{"formula": "WH3(O)F + SiH4 → WH4(O) + SiH3F ligand-exchange transition state in the gas phase", "case": "along the singlet reaction coordinate", "xc": "ωB97X-V", "r_Si–F (forming bond) [angstrom]": 1.84, "Si–F Mayer bond order (forming bond)": 0.57}
{"formula": "pre-reaction complex of the gas-phase ligand exchange IrH2F4 + SiH4 → IrH3F3 + SiH3F", "case": "multiplicity: doublet", "xc": "ωB97X-D3(BJ)", "Si-F bond distance (bond that forms during the reaction) [angstrom]": 1.75, "silicon-fluorine bond order from Mayer analysis for the bond that the reaction forms": 0.68}
{"formula": "the transition state of the gas-phase ligand exchange RuHF4 + SiH4 → RuH2F3 + SiH3F", "case": "quartet path", "xc": "ωB97X-D3(BJ)", "r_Si–F (forming bond) [angstrom]": 1.85, "Si–F Mayer bond order (forming bond)": 0.53}